We ran DFT-r2SCAN on PbMg$_{18}$Hg$_{17}$S$_{36}$ [C2] and found that its volumetric mass density is 4.91 g cm⁻³, its E$_{hull}$ (compound itself excluded from the hull) is 48 meV per atom and its atomization energy per atom is 2.98 eV/atom.